Calculated properties

Task: estimate the r2SCAN result for GeSi3O8 (P3221).
Answer: Ge 4s orbital occupancy per atom 0.5, mean energy of the filled germanium 4s states measured from the valence band edge -7.95 eV, Ge 4p orbital occupancy per atom 1.0, mean energy of the filled germanium 4p states measured from the valence band edge -4.39 eV, Si 3p orbital occupancy per atom 0.9 and mean energy of the filled silicon 3p states measured from the valence band edge -4.33 eV